First-principles data

Compound; Space group; System; Functional; Remark; Result
BeCu2SnSeS3; P1; at 10 GPa; HSE06; -; "d_max from S to its first coordination shell 2.374 Å; relative volume change -10.08 %"
Ca3AgIn2; P4/mmm; -; HSE06; -; calculated band gap Eg 0.00 eV
MgCdZn2Te4; R3m; -; r2SCAN+D3(BJ)-ATM; without LO-TO splitting; maximum zone-center phonon frequency (no LO-TO splitting) 282 cm⁻¹
AuSSrTe₂Y; Cmcm; -; PBEsol; doubtful; static relative permittivity 20.2
GaPtV; F-43m; -; LDA; -; frequency of the lowest Γ-point optical mode (negative values denote imaginary frequencies) 212.8 cm⁻¹
Mg2ZnCdPt2O8; Imm2; +0.5% uniaxial strain along [010]; r²SCAN; -; "frequency of the lowest Γ-point optical mode (negative values denote imaginary frequencies) 113.8 cm⁻¹; relative permittivity εr (electronic contribution, averaged over directions) 4.950; mean long-wavelength refractive index 2.225"
DyZr2N3; P-3m1; -; optB86b-vdW+U; doubtful: the cell isn't fully relaxed; atomic volume 12.8 Å³/atom
Cu₂MgS₂; P-3m1; -; mBEEF; -; calculated band gap Eg 1.55 eV